DFT results

Formula; Symmetry; Functional; Volume after relaxation with a machine-learning interatomic potential instead of DFT [Å³ per atom]; Formation energy from a machine-learning potential on its own relaxed structure without DFT relaxation [eV atom⁻¹]; MLIP energy above competing phases (MLIP-relaxed structure, no DFT relaxation) [meV atom⁻¹]
GeTe₃; Im3̄m, no. 229; a learned potential, on a structure that the potential relaxed and DFT didn't; 28.80; 0.063; 102
Bi₇Pt₁₀O₂₄; P1, no. 1; a learned potential, on a structure that the potential relaxed and DFT didn't; 12.85; -0.789; 64
ScGeTe; P4/nmm, no. 129; a learned potential, on a structure that the potential relaxed and DFT didn't; 21.63; -0.877; 97
LiMo₂N₃; P6₃/mmc, no. 194; a learned potential, on a structure that the potential relaxed and DFT didn't; 9.45; -0.629; -89
BaAlSi5; Pnma; a learned potential, on a structure that the potential relaxed and DFT didn't; 20.49; -0.168; 54
Li₂Ni₂H₃; Cmmm, no. 65; a learned potential, on a structure that the potential relaxed and DFT didn't; 7.15; -0.190; 100
ZrNiGe; F4̄3m, no. 216; a learned potential, on a structure that the potential relaxed and DFT didn't; 16.61; -0.811; 36
Rb2HfTaON3; Pbca; a learned potential, on a structure that the potential relaxed and DFT didn't; 19.54; -1.458; 64
Pd₅Ge₂Sb; I4/mcm, no. 140; a learned potential, on a structure that the potential relaxed and DFT didn't; 15.48; -0.481; 106
Hg₄CdGa₂S₂Cl₆; P1̄, no. 2; a learned potential, on a structure that the potential relaxed and DFT didn't; 26.73; -0.858; 48
Sc₃C₂Se; P6₃/mmc, no. 194; a learned potential, on a structure that the potential relaxed and DFT didn't; 14.85; -0.985; 142
Hf2In8C; R-3m; a learned potential, on a structure that the potential relaxed and DFT didn't; 22.41; -0.273; 33